DFT results

rev-vdW-DF2 run on adsorbed Co(CH2CHCH2)(CO)3 on Co/Si-terminated CoSi(100) (remark: some starts fell apart, so it may be short-lived) finished: longest intra-adsorbate C-C bond length = 1.45 angstrom, max. C-O bond length (adsorbate) = 1.27 angstrom
ωB97M-V//r²SCAN+rVV10 run on α-cristobalite SiO2(101) with a single-silanol density of 4.9 × 10^14 cm⁻², etch step (*NH)2(*O)SiF + HCl(g) → (*NH)(*O)SiClF···*NH2 (HCl adding across the Si-N back bond; NH in place of two of the site's O neighbours), cell area 1.63 nm² (remark: not checked against measurements) finished: binding energy of the reactant on the surface before reaction (negative if bound) = -0.27 eV, energy of reaction, separated reactants to product = 0.01 eV
r²SCAN+rVV10 on rescaled rev-vdW-DF2 geometries run on P in place of one Sc atom 4.9 Å below the Al/Sc-terminated Al3Sc(111) surface, P relaxes off the site (remark: the same calculation in rev-vdW-DF2 missed its lab check on pure metals) finished: substitutional impurity formation energy (μ_P set by gaseous PH3 minus 3/2 H2, μ_Sc by bulk solid Sc) = 2.90 eV
HSE06 run on corundum (alumina), Si_Al, defect charge of -1 finished: minimum principal value of the onsite force-constant tensor Φii of the silicon atom = 9.4 eV/Å², intermediate principal on-site spring constant k_mid of silicon = 13.9 eV/Å², on-site force constant of Si along the stiffest direction = 15.8 eV/Å²
HSE06 run on gallium nitride, Mn_Ga, charge +2, spin 1, about C3v symmetry, nucleus: Ga with 4 N at 1.94 to 1.95 Å, 5.51 Å from the atom with the most spin, mean of 3 alike (remark: the isotropic part lacks core polarization) finished: ⁶⁹Ga isotropic hyperfine coupling = 1.02 MHz, ⁶⁹Ga anisotropic hyperfine parameter b (A∥ = a + 2b) = 0.10 MHz
RPBE//r²SCAN+rVV10 run on GaF3(01-12) surface at a six-coordinate site, reaction Ga(hfac)2* + F* → Ga vacancy + GaF(hfac)2(g) at a top Ga atom (originally bonded to 6 F), cell area 2.01 nm² (remark: not checked against measurements; a state may be metastable) finished: desorption energy (E_des) of the etch product = -0.84 eV
scalar-relativistic LDA run on isolated neutral Si–Ge atom pair, lowest electronic state found, head-on collision, vs. center-of-mass energy (remark: not checked against measurements) finished: distance of closest approach r0 at E = 1000 eV = 0.4783 angstrom, distance of closest approach r0 at E = 3000 eV = 0.3179 angstrom
HSE06 on r²SCAN+rVV10 geometries run on free-standing (001) slab of monoclinic (P21/c) ZrO2 with 6 cation layers, H2O adsorbed on both faces, 1 per 27 Å² on each (remark: this method missed its lab check; sensitive to the arrangement of H; the k-mesh can miss a band edge) finished: bulk-referenced ionization potential (average of the two surfaces) = 7.80 eV
RPBE//r²SCAN+rVV10 run on amorphous AlF3, reaction Al* + 3 F* + SiI4(g) → Al vacancy + AlF2I(g) + SiFI3(g) at a top Al atom (originally bonded to 5 F), cell area 1.39 nm² (remark: r2SCAN+rVV10 missed its lab check on which materials etch; one site of one small amorphous model) finished: ΔE_rxn per atom removed (overall reaction) = 2.22 eV
LAK on r²SCAN geometries run on amorphous InGaZnO4 quenched at 270 K/ps, In atom (with a share of the trapped electrons; neighbours O at 2.09, 2.14, 2.15 and 2.44 Å; nearest metal In at 2.86 Å; 2.17 Å from the defect) at an O vacancy (charge 0; the missing O was bonded to 2 In and 1 Ga; nearest metals In at 1.0 Å, In at 2.2 Å, Ga at 2.9 Å, Ga at 3.4 Å and Zn at 3.7 Å) (remark: such values missed their lab check, which had only other elements; a learned potential made the glass; the structure isn't a minimum in HSE06) finished: ¹¹⁵In quadrupolar coupling constant C_Q = -186 MHz, electric-field-gradient (EFG) asymmetry η = 0.64
rev-vdW-DF2 run on Al/Ir-terminated IrAl(110) with one Al atom 4.4 Å below the surface replaced by Ti (remark: this method missed its lab check on pure metals) finished: substitution energy E_sub (Ti on the Al site, elemental solid reference states) = -0.04 eV
r²SCAN + transition-state theory run on interstitial H in a non-crystalline In-Ga-Zn mixed oxide (In:Ga:Zn = 2:1:1 by moles of metal), model 4 (171 atoms/cell) (remark: a learned potential made the glass; the activation energy is too high, to judge by measurements) finished: Arrhenius activation energy of the defect diffusivity (q = +1, 100–400 °C) = 1.03 eV, log10 of the diffusion pre-exponential factor D0 in cm²/s, charge state +1, 100 to 400 °C = -2.6